First-principles data

Calculations on the Li_Sn defect in BaSn3O4 (space group P-62c, no. 190) (1/12 substitution) with DFT (r2SCAN) yield a ΔE_sub of 0.20 eV.

Calculations on the neutral v_Co defect in CoPdZn6 (space group P4/mmm, no. 123) (32-site supercell) with hybrid DFT (HSE06) yield a density of states N(E) averaged over approximately E_F ± 0.4 eV of 0.308 states/eV per atom.

With MS0, we obtain for As substituting for N (site 2 of 2) in Zn3N2 (space group Ia-3) (1 in 16) a computed gap between the highest occupied and lowest unoccupied levels of 0.000 eV.

Calculations on HfZrO (11-20) (space group P3m1, no. 156) (t_film = 8.1 Å) with DFT (r2SCAN) yield a WF of 3.04 eV.